r²SCAN+rVV10 gives the reaction Sn-O + NH3 → Sn-NH2 + H-O of one molecule with one Sn-O bond in ZnSnO$_3$ in non-crystalline form (at one 1.96 Å bond picked for a low transition state, with the attacked Sn bonded to 5 O, and the leaving O to 1 Sn and 2 Zn at angles of 110° and 112° to the bond, at the transition state) (remark: a learned potential made the glass; other bonds change too; the attacked bond doesn't fully break; a higher saddle may lie on the way) an attacked-Sn Bader charge of 2.47 e, a net atomic charge of the leaving O from Bader analysis of -1.30 e, a Bader charge of the nitrogen from the molecule of -1.48 e and a Bader charge of the transferred hydrogen of 0.58 e.